{"formula": "ordered ZnGe0.5Si0.5N2", "sg": "No. 7", "case": "(001) plane strained biaxially by +1.5%", "xc": "SevenNet-0 (machine-learned potential)", "strain energy per atom [meV atom⁻¹]": 4.945, "average of the two in-plane principal stresses (tension taken as positive) [GPa]": 4.703}
{"formula": "Cd2Zn4S3Te3", "sg": "No. 8", "case": "(001) plane strained biaxially by +3%", "xc": "MACE-MPA-0 (machine-learned potential)", "strain energy per atom [meV atom⁻¹]": 9.076, "average of the two in-plane principal stresses (tension taken as positive) [GPa]": 1.787}
{"formula": "ScTi6Nb", "sg": "No. 187", "case": "+3% shear deformation between [1-100] and [0001]", "xc": "MACE-MPA-0 (machine-learned potential)", "strain energy per atom [meV atom⁻¹]": 1.581, "shear stress [GPa]": 0.944}
{"formula": "Hf2V3N5", "sg": "No. 166", "case": "(0001) plane strained biaxially by +0.8%", "xc": "GGA-PBEsol", "remark": "doubtful", "strain energy per atom [meV atom⁻¹]": 2.069}
{"formula": "ordered Mg0.75Zn0.25O", "sg": "No. 166", "case": "(10-10) plane strained biaxially by -1.5%", "xc": "rigid-ion Morse (force field)", "strain energy per atom [meV atom⁻¹]": 4.825, "average of the two in-plane principal stresses (tension taken as positive) [GPa]": -5.612}
{"formula": "ScTaS2", "sg": "No. 164", "case": "(11-20) plane strained biaxially by +3%", "xc": "SevenNet-l3i5 (machine-learned potential)", "strain energy per atom [meV atom⁻¹]": 21.87, "average of the two in-plane principal stresses (tension taken as positive) [GPa]": 6.875}
{"formula": "monoclinic ZrO2", "sg": "P21/c", "case": "+1.5% biaxial strain in the (001) plane", "xc": "PET-MAD-S 1.6 (machine-learned potential)", "strain energy per atom [meV atom⁻¹]": 6.285, "average of the two in-plane principal stresses (tension taken as positive) [GPa]": 5.589}
{"formula": "InGa5N6", "sg": "No. 146", "case": "(11-20) plane strained biaxially by +1.6%", "xc": "PET-OMat-S (machine-learned potential)", "strain energy per atom [meV atom⁻¹]": 6.478, "average of the two in-plane principal stresses (tension taken as positive) [GPa]": 5.080}